Within DFT (PBEsol), carborundum (space group F-43m, #216) (on the lattice of GeC) is found to have a calculated band gap E_g of 1.36 eV. Experiment gives unstrained SiC (3C, F-43m) a band gap of 2.23 eV.